With HSE06 + spin-orbit coupling, we obtain for positive charge carriers (holes) in ordered Mg0.5Cd0.5S in P3m1 a Seebeck coefficient S at T = 900 K and doping concentration 1e+18 cm⁻³ of 740 μV/K, a Seebeck coefficient S at T = 900 K and doping concentration 1e+19 cm⁻³ of 542 μV/K, a Seebeck coefficient S at T = 900 K and doping concentration 1e+20 cm⁻³ of 345 μV/K and a Seebeck coefficient S at T = 900 K and doping concentration 1e+21 cm⁻³ of 161 μV/K.

Calculations on niobium hemicarbide in P-3m1 (temp. 300 K) with r2SCAN meta-GGA (remark: metallic, and in good metals electrons carry most of the heat; the lattice part leaves out scattering by electrons, so may be too high) yield an electronic thermal conductivity κ_e at room temperature estimated using the Wiedemann-Franz law of 32 W m-1 K-1, a lattice thermal conductivity (k_L) of 170 W m-1 K-1, a κ_lat without phonon-isotope scattering of 170 W m-1 K-1, a lattice thermal conductivity including grain-boundary scattering (100 nm grains) of 55 W m-1 K-1, a thermal diffusivity due to phonons of 74 mm²/s, a volumetric heat capacity at constant volume of 2.32 MJ/(m³ K) and a mode-heat-capacity-weighted average anharmonic linewidth as a percentage of frequency of 0.11. As measured, Nb2C (hcp, P63/mmc) has a thermal conductivity of 17 W/(m K) (296 K).

With r2SCAN+U and HSE06, we obtain for TiLuO3 in Pnma a largest ω_LO among the polar modes of 710 cm⁻¹.

With HSE06 hybrid DFT, we obtain for KCa(CO3)F in P-6m2 an electronic part of the relative permittivity (ε_el) of 2.27, a real part of the refractive index of 1.51, a birefringence δ of 0.111, an electronic zero-frequency reflectivity R(0) of 0.041 and an electronic polarisability of 7.06 Å³ per formula unit.

With HSE06 + spin-orbit coupling, we obtain for positive charge carriers (holes) in MoLiS2 in P-1 a maximum PF/τ at room temperature of 12 ×10¹⁰ W/(m K² s), a maximum PF/τ at 600 K of 20 ×10¹⁰ W/(m K² s) and a maximum PF/τ at 900 K of 25 ×10¹⁰ W/(m K² s).

Calculations on tetragonal Na3SbS4 in P-421c with r2SCAN meta-GGA yield a wavenumber of the most intense infrared band of 196 cm⁻¹, an infrared intensity I_IR of the strongest IR-active phonon of 590 km/mol, an infrared intensity sum of 1866 km/mol and a largest ω_LO among the polar modes of 402 cm⁻¹.

Calculations on C40 moly disilicide with r2SCAN meta-GGA yield a largest ω_LO among the polar modes of 463 cm⁻¹.

With HSE06 + spin-orbit coupling, we obtain for electrons in the conduction band of rock-salt lanthanum monoarsenide in Fm-3m a Seebeck coefficient S at T = 600 K and doping concentration 1e+18 cm⁻³ of -46 μV/K, a Seebeck coefficient S at T = 600 K and doping concentration 1e+19 cm⁻³ of -53 μV/K, a Seebeck coefficient S at T = 600 K and doping concentration 1e+20 cm⁻³ of -83 μV/K and a Seebeck coefficient S at T = 600 K and doping concentration 1e+21 cm⁻³ of -38 μV/K.